Q: What does HSE06 on r2SCAN geometries give for an O atom (bonded to 2 Ga and 1 Zn; 2.63 Å from the defect) at interstitial H (charge -1; as H on metal; nearest metals Zn at 1.6 Å, Zn at 1.7 Å, Zn at 3.0 Å, Ga at 3.1 Å and Zn at 3.2 Å) in a-InGaZnO₄ (remark: such values missed their lab check; a learned potential made the glass; usually not the lowest form at this charge)?
A: The ¹⁷O NMR quadrupolar coupling parameter C_Q is 5.83 MHz.